First-principles data

a-InGaZnO (In:Ga:Zn = 4:2:3), In atom (bonded to 5 O; 2.64 Å from the defect) at interstitial H (charge -1; as H on metal; nearest metals In at 1.8 Å, In at 2.0 Å, Ga at 2.1 Å, In at 2.6 Å and In at 3.5 Å) by r²SCAN (remark: such values missed their lab check, which had only other elements; a learned potential made the glass; usually not the lowest form at this charge) => indium-115 quadrupolar coupling C_Q 133 MHz, quadrupolar asymmetry parameter η$_Q$ 0.14
amorphous InGaZnO4 of low density (5.24 g/cm³), In atom (bonded to 5 O; 2.56 Å from the defect) at an O vacancy holding one H (charge -1; as H on metal; the missing O was bonded to 2 In and 1 Ga; nearest metals In at 1.6 Å, In at 2.0 Å, In at 2.9 Å, In at 3.5 Å and Ga at 3.5 Å) by HSE06 on r2SCAN geometries (remark: such values missed their lab check, which had only other elements; a learned potential made the glass; metals trap two of the electrons, and in HSE06 such forms are almost never as stable as charge +1) => indium-115 quadrupolar coupling C_Q 357 MHz
a-InGaZnO (In:Ga:Zn = 3:1:2), In atom (bonded to 5 O at 2.07 to 2.54 Å), defect-free, quenched sample 2 by r²SCAN (remark: such values missed their lab check, which had only other elements; a learned potential made the glass) => indium-115 quadrupolar coupling C_Q 199 MHz, quadrupolar asymmetry parameter η$_Q$ 0.80
amorphous In-Ga oxide (In:Ga = 1:2), In atom (bonded to 6 O at 2.09 to 2.24 Å), defect-free, quenched sample 1 by LAK on r2SCAN geometries (remark: such values missed their lab check, which had only other elements; a learned potential made the glass) => indium-115 quadrupolar coupling C_Q 167 MHz
a-InGaZnO (In:Ga:Zn = 3:1:1), In atom (bonded to 7 O at 2.20 to 2.55 Å), defect-free, quenched sample 2 by r²SCAN (remark: such values missed their lab check, which had only other elements; a learned potential made the glass) => indium-115 quadrupolar coupling C_Q 160 MHz, quadrupolar asymmetry parameter η$_Q$ 0.83
a-InGaZnO (In:Ga:Zn = 3:2:1), In atom (bonded to 5 O; 2.99 Å from the defect) at an O vacancy (charge +2; the missing O was bonded to 2 In and 1 Ga; nearest metals In at 2.2 Å, Ga at 2.3 Å, In at 2.6 Å, In at 3.0 Å and Ga at 3.4 Å) by LAK on r2SCAN geometries (remark: such values missed their lab check, which had only other elements; a learned potential made the glass) => indium-115 quadrupolar coupling C_Q 190 MHz
amorphous In-Ga oxide (In:Ga = 3:1), In atom (bonded to 5 O; 2.45 Å from the defect) at interstitial H (charge -1; as a hydroxyl; nearest metals In at 2.4 Å, In at 2.5 Å, In at 2.6 Å, Ga at 2.9 Å and In at 2.9 Å) by HSE06 on r2SCAN geometries (remark: such values missed their lab check, which had only other elements; a learned potential made the glass; it may ionize in a larger cell; metals trap two of the electrons, and in HSE06 such forms are almost never as stable as charge +1) => indium-115 quadrupolar coupling C_Q -233 MHz
a-InGaZnO (In:Ga:Zn = 1:1:4), In atom (with a share of the trapped electrons; neighbours O at 2.17, 2.20, 2.23, 2.27 and 2.57 Å; nearest metal Ga at 2.82 Å; 1.77 Å from the defect) at an O vacancy (charge 0; the missing O was bonded to 1 In, 1 Ga and 1 Zn; nearest metals Ga at 1.4 Å, In at 1.8 Å, Zn at 2.5 Å, In at 3.5 Å and In at 3.5 Å) by LAK on r2SCAN geometries (remark: such values missed their lab check, which had only other elements; a learned potential made the glass) => indium-115 quadrupolar coupling C_Q -111 MHz, quadrupolar asymmetry parameter η$_Q$ 0.72
amorphous In-Zn-O with In:Zn = 1:1, In atom (bonded to 5 O; to 6 O without the defect; 2.24 Å from the defect) at an O vacancy (charge 0; the missing O was bonded to 4 In; nearest metals In at 1.9 Å, In at 2.1 Å, In at 2.2 Å, In at 2.4 Å and Zn at 3.5 Å) by r²SCAN (remark: such values missed their lab check, which had only other elements; a learned potential made the glass; it may ionize in a larger cell) => indium-115 quadrupolar coupling C_Q -198 MHz, quadrupolar asymmetry parameter η$_Q$ 0.66
amorphous In-Zn oxide (In:Zn = 1:3), In atom (neighbours O at 2.07, 2.22, 2.27, 2.27 and 2.37 Å; H at 1.73 Å; nearest metal Zn at 2.90 Å; 1.73 Å from the defect) at an O vacancy holding one H (charge -1; as H on metal; the missing O was bonded to 3 In and 1 Zn; nearest metals In at 1.7 Å, Zn at 2.0 Å, Zn at 2.2 Å, Zn at 2.7 Å and Zn at 3.0 Å) by r²SCAN (remark: such values missed their lab check, which had only other elements; a learned potential made the glass; it may ionize in a larger cell; metals trap two of the electrons, and in HSE06 such forms are almost never as stable as charge +1) => indium-115 quadrupolar coupling C_Q -421 MHz, quadrupolar asymmetry parameter η$_Q$ 0.07
amorphous In-Ga oxide (In:Ga = 1:1), In atom (bonded to 6 O; to 5 O without the defect; 3.83 Å from the defect) at an O vacancy holding one H (charge -1; as H on metal; the missing O was bonded to 2 In and 1 Ga; nearest metals In at 1.8 Å, In at 2.1 Å, Ga at 2.1 Å, In at 3.7 Å and Ga at 3.7 Å) by HSE06 on r2SCAN geometries (remark: such values missed their lab check, which had only other elements; a learned potential made the glass; metals trap two of the electrons, and in HSE06 such forms are almost never as stable as charge +1) => indium-115 quadrupolar coupling C_Q -118 MHz
glassy In$_2$O$_3$, In atom (bonded to 6 O; 3.01 Å from the defect) at interstitial H (charge -1; as H on metal; nearest metals In at 1.8 Å, In at 2.0 Å, In at 2.2 Å, In at 3.0 Å and In at 3.4 Å) by r²SCAN (remark: such values missed their lab check, which had only other elements; a learned potential made the glass; usually not the lowest form at this charge; includes a lasting rearrangement of the glass; the sign means little, as η is near 1) => indium-115 quadrupolar coupling C_Q 148 MHz, quadrupolar asymmetry parameter η$_Q$ 0.92
a-InGaZnO (In:Ga:Zn = 2:1:1), In atom (bonded to 5 O; to 6 O without the defect; 2.59 Å from the defect) at interstitial H (charge -1; as a hydroxyl; nearest metals In at 2.5 Å, Zn at 2.6 Å, Ga at 2.6 Å, In at 2.6 Å and In at 3.0 Å) by HSE06 on r2SCAN geometries (remark: such values missed their lab check, which had only other elements; a learned potential made the glass; it may ionize in a larger cell; metals trap two of the electrons, and in HSE06 such forms are almost never as stable as charge +1; includes a lasting rearrangement of the glass) => indium-115 quadrupolar coupling C_Q -169 MHz
amorphous In-Ga oxide (In:Ga = 1:5), In atom (bonded to 6 O; 3.97 Å from the defect) at an O vacancy holding one H (charge +1; as H on metal; the missing O was bonded to 3 Ga; nearest metals Ga at 1.9 Å, Ga at 2.1 Å, Ga at 2.3 Å, In at 3.0 Å and Ga at 3.4 Å) by r²SCAN (remark: such values missed their lab check, which had only other elements; a learned potential made the glass) => indium-115 quadrupolar coupling C_Q -201 MHz, quadrupolar asymmetry parameter η$_Q$ 0.77
a-InGaZnO (In:Ga:Zn = 5:1:6), In atom (bonded to 6 O; 3.47 Å from the defect) at an O vacancy (charge +2; the missing O was bonded to 1 In and 3 Zn; nearest metals Zn at 1.8 Å, Zn at 2.4 Å, Zn at 2.5 Å, Zn at 2.9 Å and In at 3.2 Å) by HSE06 on r2SCAN geometries (remark: such values missed their lab check, which had only other elements; a learned potential made the glass) => indium-115 quadrupolar coupling C_Q 167 MHz
a-InGaZnO (In:Ga:Zn = 5:1:3), In atom (bonded to 6 O at 2.10 to 2.31 Å), defect-free, quenched sample 3 by r²SCAN (remark: such values missed their lab check, which had only other elements; a learned potential made the glass) => indium-115 quadrupolar coupling C_Q -225 MHz, quadrupolar asymmetry parameter η$_Q$ 0.77